Computed values

evGW@r2SCAN gives AlGa2NP2 (space group Cm) a theoretical band gap E_g of 1.68 eV.
HSE06 predicts that NaICl (space group P1) has a theoretical band gap E_g of 3.16 eV.
PBEsol predicts that CCdTi2 (space group Cm) has an a-axis length of 5.307 Å, a cell length b of 3.063 Å, a cell length c of 7.384 Å, a ρ_calc of 6.273 g/cm^3, a mean NN distance of 2.325 Å and a mean separation ⟨d⟩ between cadmium and its 12 closest neighbors of 3.050 Å.
r2SCAN predicts that D019 Co3W (-2% axial strain in the [0001] direction) has a net spin moment of 0.33 Bohr magnetons per atom.
r2SCAN+D3(BJ) gives cubic CaO3Si perovskite (+4.5% equibiaxial strain in (110)) (remark: without LO-TO splitting) a top zone-centre optical mode of 718 cm^-1.
PBEsol predicts that C2TiW (space group R3m) has an electronic DOS in a window of about ±0.2 eV centered on the Fermi energy of 0.066 states/eV per atom, a G_Hill of 233.5 GPa, a polycrystalline Young's modulus (Hill) of 566.7 GPa, a second-order elastic constant C11 of 619.8 GPa, a second-order elastic constant C12 of 166.2 GPa and a second-order elastic constant C13 of 175.3 GPa.
HISS gives Ag2MgSn (space group P4/mmm) an electronic DOS in a window of about ±0.2 eV centered on the Fermi energy of 0.245 states/eV per atom.
SevenNet-0 (machine-learned potential) gives Al3In4NP6 (space group R3m) (remark: without LO-TO splitting) a top zone-centre optical mode of 486 cm^-1.